MoCl2 + F channel of gas-phase MoFCl2 dissociation by CCSD(T)//ωB97X-D3(BJ) (remark: not checked against measurements) => 0 K bond dissociation energy 5.21 eV
unimolecular gas-phase decomposition of ScCl3(CO) to ScCl3 + CO by PBE0-D3(BJ)//ωB97X-D3(BJ) (remark: not checked against measurements) => 0 K bond dissociation energy 0.69 eV